DFT results

crystal, space group, case, functional, remark, result
SnSi4C5, Imm2, (001) plane strained biaxially by -1.5%, PBE, -, longest distance from Sn to its first shell of neighbours 2.154 Å; strain normal to the (001) plane 1.048 %
Cs6ZnSnS6, Cm, (100) plane strained biaxially by -1.2%, PBEsol, -, longest distance from Sn to its first shell of neighbours 2.417 Å; strain normal to the (100) plane 0.973 %
SnGeSe2, -, "sheet, +2.4% biaxial strain in its plane", rev-vdW-DF2, doubtful, longest distance from Sn to its first shell of neighbours 2.805 Å
Ag5CuSn2, Pm, uniaxial strain ∥ [100]: -1.5%, PBE, -, longest distance from Sn to its first shell of neighbours 3.127 Å; mean transverse strain 0.577 %
Sn4SiC3, Pmm2, at a pressure of 1 GPa, rVV10, -, longest distance from Sn to its first shell of neighbours 3.013 Å; change in volume -1.749 %
Sn4S5Se3, Cm, +1.5% uniaxial strain along [010], PBE+D3(BJ), -, longest distance from Sn to its first shell of neighbours 2.717 Å; mean transverse strain -0.464 %
La2IrSn4, Amm2, (010) plane strained biaxially by +3%, PBEsol, -, longest distance from Sn to its first shell of neighbours 3.347 Å; strain normal to the (010) plane -2.474 %
BaSnP2O8, C2/m, +1.6% uniaxial strain along [001], PBEsol, -, longest distance from Sn to its first shell of neighbours 2.065 Å; mean transverse strain -0.300 %